LAK on r2SCAN geometries run on amorphous In-Ga-Zn oxide (In:Ga:Zn = 1:2:1), O atom (bonded to 1 Ga and 2 Zn; 2.92 Å from the defect) at interstitial H (charge +1; as a hydroxyl; nearest metals Ga at 2.4 Å, Ga at 2.8 Å, Ga at 2.8 Å, Zn at 2.8 Å and Ga at 2.9 Å) (remark: such values missed their lab check; a learned potential made the glass; includes a lasting rearrangement of the glass) finished: ¹⁷O NMR quadrupolar coupling parameter C_Q = 4.61 MHz
HSE06 run on zinc-blende GaAs (F-43m), Ni on Ga's site, in its lowest form at each charge (remark: a charge isn't stable at this strain) finished: change in defect formation energy at +2% biaxial strain in the (001) plane, most favorable orientation, charge state 0 = 33 meV
rev-vdW-DF2 run on rhodium (100) surface with adsorbed Al(CH3), surface cell area 1.16 nm² finished: Φ at 0.9 adsorbates per nm² = 5.22 eV, q_Bader per adsorbate (average, 0.9 nm⁻²) = 1.25 e, Φ at 6.9 adsorbates per nm² = 5.01 eV, q_Bader per adsorbate (average, 6.9 nm⁻²) = 1.23 e, Φ at 8.6 adsorbates per nm² = 5.04 eV, q_Bader per adsorbate (average, 8.6 nm⁻²) = 1.25 e
PBEsol run on cation–anion codoped Pca2₁ ZrO2 (La on 6.25% of cation sites, Cl on 3.12% of anion sites), σ = 0, single SQS configuration, Zr30La2O62Cl2 (remark: not checked against measurements) finished: tr(ε∞)/3 = 5.54